According to r2SCAN meta-GGA, the Ni₅Sc(10-10) surface in P6/mmm (Ni-terminated, with 2 Ni beneath) has an electron work function of 4.90 eV.